## Na2TaNbO6 (R-3)
SevenNet-l3i5 (machine-learned potential) results
lowest zone-center optical phonon frequency (negative if imaginary): -118.0 cm-1

## LiNbO3-type magnesium metasilicate, +2.4% biaxial strain in the (0001) plane, other dimensions held
DFT (r2SCAN) results
orientationally averaged effective hole mass (harmonic average): 1.862 mₑ

## MnTe (P63/mmc), +3.6% biaxial strain in the (0001) plane, other dimensions held
MACE-MPA-0 (machine-learned potential) results
strain energy: 19.86 meV/atom
average in-plane normal stress (+ tensile, − compressive): 3.530 GPa

## EuCd2As2 (P-3m1)
MACE-MPA-0 (machine-learned potential) results
atomic volume: 26 Å3/atom